## reaction Ru(cymene)(chd)* → Ru(cyclo[CH2CHCHCHCHCH])(cymene)* + H* on Ru(0001) precovered with 7.5 O per nm², 1.59 nm² cell, chd: 1,3-cyclohexadiene, cymene: p-cymene
harmonic transition-state theory on RPBE//rev-vdW-DF2 results
remark: any barrier to entering the layer is left out; may be too fast, as any rise to the separated fragments isn't counted
log10 of the reactive uptake coefficient at 300 °C, excluding site blocking by the layer: -16.7

## decomposition of surface-bound N<sub>2</sub>H<sub>4</sub> to surface-bound NH<sub>2</sub>NH and H on Mo(321) with 7.2 coadsorbed Cl atoms per nm², 1.11 nm² cell
harmonic transition-state theory on RPBE//rev-vdW-DF2 results
remark: any barrier to entering the layer is left out
log10 of the reactive uptake coefficient at 300 °C, excluding site blocking by the layer: -4.9